monoclinic Cu4BeZnGe2Se6Te2 (No. 6) | DFT (r2SCAN) | mixing energy relative to Cu2ZnGeSe3Te and Cu2BeGeSe3Te in the Cm structure: 4.424 meV per atom